Computed values

With rev-vdW-DF2, we obtain for Ba2Ca7Se3Te6 (Cm) (remark: doubtful: it includes the strain energy of another functional's geometry) an E_mix (ref. Ca₃SeTe₂ and Ba₃SeTe₂, both P3̄m1) of 39.97 meV atom⁻¹.